- C₁₅H₁₅AsMoO₃Si in P-1: r²SCAN+rVV10 EFG tensor eigenvalue V_zz for As -22.1 ×10²¹ V/m², η_Q(As) 0.22, magnitude of the As quadrupole coupling constant 166 MHz, frequency of the uppermost As NQR line 83.7 MHz